Calculations on Mg6Se5S (C2/m) with r2SCAN+rVV10 yield a static permittivity that screens a point charge of 16.3.